DFT results

gas-phase reaction Ta(CH3)3Cl2 → Ta(CH2)(CH3)Cl2 + CH4
functional: CCSD(T)//PBE0-D3(BJ)
remark: the same calculation in ωB97M-V missed its lab check on main-group barriers
ΔH‡ at 298 K for one step: 151.8 kJ/mol